HSEsol, of the electrons alone, at long wavelengths run on Ge15Si3Se28S8 [P222] finished: optical refractive index = 1.893, birefringence Δn = 0.577
HSEsol, of the electrons alone, at long wavelengths run on Rb4LiSn8TeBr19 [P1] finished: optical refractive index = 2.165, birefringence Δn = 0.345
r2SCAN, of the electrons alone, at long wavelengths run on Na5Ba4SrMg5Ga5Se20 [I-4] finished: optical refractive index = 2.243, birefringence Δn = 0.047
HSE06, on the structure from r2SCAN, of the electrons alone, at long wavelengths run on Gd2Hf4O11 [Cm] finished: optical refractive index = 2.049, birefringence Δn = 0.022